First-principles data

scalar-relativistic r2SCAN gives the H–Ni pair (neutral atoms, isolated) (for the lowest-energy unrestricted determinant found) a number of excess majority-spin electrons at a distance of 1.2 Å of 1.
scalar-relativistic LDA predicts that the Si–Mn pair (neutral atoms, isolated) (for the lowest-energy unrestricted determinant found) (remark: unlike r2SCAN's) has a number of excess majority-spin electrons at a distance of 1 Å of 1.
scalar-relativistic CCSD(T) predicts that the Cr–Te pair (neutral atoms, isolated) (for the lowest-energy unrestricted determinant found) (remark: unlike r2SCAN's) has a number of excess majority-spin electrons at a distance of 1.5 Å of 4.
scalar-relativistic r2SCAN gives the isolated neutral Mg–Mg diatomic system (for the lowest-energy unrestricted determinant found) a number of excess majority-spin electrons at a distance of 1.4 Å of 2, a number of excess majority-spin electrons at a distance of 1.5 Å of 2, a number of excess majority-spin electrons at a distance of 1.6 Å of 2, a number of excess majority-spin electrons at a distance of 1.8 Å of 2, a number of excess majority-spin electrons at a distance of 2 Å of 2 and a number of excess majority-spin electrons at a distance of 2.2 Å of 0.00.
scalar-relativistic r2SCAN gives the Xe–Os pair (neutral atoms, isolated) (for the lowest-energy unrestricted determinant found) a number of excess majority-spin electrons at a distance of 1.5 Å of 2, a number of excess majority-spin electrons at a distance of 1.6 Å of 2, a number of excess majority-spin electrons at a distance of 1.8 Å of 2, a number of excess majority-spin electrons at a distance of 2 Å of 2, a number of excess majority-spin electrons at a distance of 2.4 Å of 4 and a number of excess majority-spin electrons at a distance of 2.6 Å of 4.
scalar-relativistic r2SCAN predicts that the H–Cd pair (neutral atoms, isolated) (for the lowest-energy unrestricted determinant found) has a number of excess majority-spin electrons at a distance of 0.05 Å of 1, a number of excess majority-spin electrons at a distance of 0.07 Å of 1, a number of excess majority-spin electrons at a distance of 0.1 Å of 1, a number of excess majority-spin electrons at a distance of 0.125 Å of 1, a number of excess majority-spin electrons at a distance of 0.15 Å of 1 and a number of excess majority-spin electrons at a distance of 0.2 Å of 1.
scalar-relativistic PBE0 predicts that the Rh–Pb pair (neutral atoms, isolated) (for the lowest-energy unrestricted determinant found) (remark: unlike r2SCAN's) has a number of excess majority-spin electrons at a distance of 0.5 Å of 3.
scalar-relativistic r2SCAN gives the B–Zr pair (neutral atoms, isolated) (for the lowest-energy unrestricted determinant found) a number of excess majority-spin electrons at a distance of 1.5 Å of 1, a number of excess majority-spin electrons at a distance of 1.6 Å of 1 and a number of excess majority-spin electrons at a distance of 1.8 Å of 3.
scalar-relativistic r2SCAN gives the He–Ar pair (neutral atoms, isolated) (for the lowest-energy unrestricted determinant found) (remark: spin-contaminated, so the true ground state's may differ) a number of excess majority-spin electrons at a distance of 0.07 Å of 0.00, a number of excess majority-spin electrons at a distance of 0.1 Å of 0.00, a number of excess majority-spin electrons at a distance of 0.125 Å of 0.00 and a number of excess majority-spin electrons at a distance of 0.8 Å of 0.00.
scalar-relativistic Hartree-Fock gives the P–Fe pair (neutral atoms, isolated) (for the lowest-energy unrestricted determinant found) (remark: unlike r2SCAN's) a number of excess majority-spin electrons at a distance of 1.5 Å of 5, a number of excess majority-spin electrons at a distance of 1.6 Å of 3, a number of excess majority-spin electrons at a distance of 1.8 Å of 3 and a number of excess majority-spin electrons at a distance of 2 Å of 3.
scalar-relativistic LDA gives the Y–Tl pair (neutral atoms, isolated) (for the lowest-energy unrestricted determinant found) (remark: unlike r2SCAN's) a number of excess majority-spin electrons at a distance of 0.7 Å of 0.00 and a number of excess majority-spin electrons at a distance of 1.2 Å of 0.00.
scalar-relativistic r2SCAN predicts that the Cl–Zr pair (neutral atoms, isolated) (for the lowest-energy unrestricted determinant found) has a number of excess majority-spin electrons at a distance of 0.25 Å of 1, a number of excess majority-spin electrons at a distance of 0.3 Å of 3, a number of excess majority-spin electrons at a distance of 0.35 Å of 1, a number of excess majority-spin electrons at a distance of 0.4 Å of 1, a number of excess majority-spin electrons at a distance of 0.45 Å of 1 and a number of excess majority-spin electrons at a distance of 0.5 Å of 1.
scalar-relativistic r2SCAN predicts that the Cs–Bi pair (neutral atoms, isolated) (for the lowest-energy unrestricted determinant found) has a number of excess majority-spin electrons at a distance of 2.8 Å of 2 and a number of excess majority-spin electrons at a distance of 3 Å of 2.
scalar-relativistic Hartree-Fock gives the Ag–Cs pair (neutral atoms, isolated) (for the lowest-energy unrestricted determinant found) (remark: unlike r2SCAN's) a number of excess majority-spin electrons at a distance of 0.5 Å of 2, a number of excess majority-spin electrons at a distance of 0.6 Å of 4, a number of excess majority-spin electrons at a distance of 0.8 Å of 4 and a number of excess majority-spin electrons at a distance of 0.9 Å of 2.
scalar-relativistic MP2 predicts that the Mn–In pair (neutral atoms, isolated) (for the lowest-energy unrestricted determinant found) (remark: less sure, as one determinant describes the pair poorly; unlike r2SCAN's) has a number of excess majority-spin electrons at a distance of 1.4 Å of 2.
scalar-relativistic LDA predicts that the Na–Sn pair (neutral atoms, isolated) (for the lowest-energy unrestricted determinant found) (remark: unlike r2SCAN's) has a number of excess majority-spin electrons at a distance of 1.1 Å of 1.